First-principles data

GLLB-SC gives Mo2S3Te [No. 156] (-1.5% (0001) biaxial strain) an electron effective mass of 0.63 m0.

PET-MAD-S 1.6 (machine-learned potential) predicts that rock-salt KI (-1.5% [110] uniaxial strain, lateral dimensions fixed) has a ΔE vs. the undeformed cell of 0.669 meV atom⁻¹ and a longitudinal stress in uniaxial tension (+) or compression (−) of -0.327 GPa.

DFT-PBEsol gives Pb3ZrHf2O9 [No. 123] (remark: doubtful) an electron effective mass of 0.26 m0.

DFT-PBE predicts that KNbO3 [P4mm] (+2.25% biaxial strain in the (001) plane, other dimensions held) has a relative permittivity ε_r (electronic contribution, averaged over directions) of 6.078, a n_∞ (orientational average) of 2.465 and a signed birefringence (n_ε − n_ω) of -0.141. In experiments on unstrained KNbO3 (Amm2), the electronic permittivity is 4.5 (single crystal, at 1060 nm, square of refractive index at 1.06 um), the refractive index is 2.3 and the size of the birefringence is 0.1478 (single crystal).

WC predicts that Zr3Ti2O10 [I4/mmm] (remark: doubtful) has an orientationally averaged effective hole mass (harmonic average) of 0.661 m0.

DFT-PBE gives LaFe3Si2 [No. 191] (lattice fixed to that of LaRu3Si2) a net magnetization of 0.59 μB per atom.

DFT-PBEsol predicts that Ge3Si3N8 [No. 6] (+2% (010) biaxial strain) has an electron effective mass of 0.36 m0.

DFT (LDA) predicts that Al2PAs [No. 115] (applied [100]–[001] shear of +3.6%) (remark: without LO-TO splitting) has a highest optical phonon frequency at Γ of 425 cm-1.